* rhombohedral LAO (R-3c, #167), Si-N pair (Si_Al–N_O): HSE06 (remark: N_O–Si_Al(+5) may not be converged; shallow levels aren't counted) highest stable charge state 5 e